DFT results

Crystal	Space group	Theory	Remark	Electronic density of states near the Fermi level (within about 0.4 eV) [states/eV per atom]
Mg$_5$In	C2/m	HSE06	doubtful	0.338